Simulation summary

At the RPBE//r²SCAN+rVV10 level, the reaction O-H* + O-Fe(iPr-amd)* → (O)2Fe* + HiPr-amd (later ligand exchange; following O-H* + Fe(iPr-amd)2 → O-Fe(iPr-amd)* + HiPr-amd; the grafted Fe is bonded to one O of the surface; iPr-amd = N,N'-diisopropylacetamidinato) on amorphous SiO2 with 4.1 OH per nm² (1.45 nm² cell) (remark: r2SCAN+rVV10 missed its lab check on barriers; a lower path may exist; may be largely strain; one patch of a glass that a learned potential made) shows a reaction barrier of 0.27 eV, a backward barrier from the adsorbed products of 0.61 eV and an energetic span δE, max(E<sub>j</sub> − E<sub>i</sub>) with state j after state i, desorption included of 0.65 eV.
According to r²SCAN, Sc on Al's site next to a vacancy of N in wurtzite AlN [P63mc] (charge +3, atom: Sc with 4 N at 2.00 to 2.86 Å, part of the defect) has a QTAIM atomic charge of Sc in the ground state of 1.81 e.
At the rev-vdW-DF2 level, the reaction WCl6(g) + 3 H2(g) → W(s) + 6 HCl(g) (remark: this method missed its lab check, putting depositions too far uphill) shows a ΔE<sub>elec</sub> of reaction of 1.27 eV, a reaction Gibbs energy at 200 °C with all gaseous species at partial pressures of 1 bar of -0.30 eV, a reaction Gibbs energy at 300 °C with all gaseous species at partial pressures of 1 bar of -0.63 eV and a reaction Gibbs energy at 400 °C with all gaseous species at partial pressures of 1 bar of -0.95 eV.
According to r²SCAN+rVV10, the etch step *NiBr + *Br → NiBr2(g) (the Ni is an adatom, and takes Br from the terrace) on Ni(111) + 4.8 Br nm⁻² (terrace) (surface unit cell of 0.83 nm²) (remark: another form of the site takes a further ligand with no barrier; the open-shell product is less sure) has a ZPE correction to ΔE<sub>r</sub> to the separated products of -0.02 eV.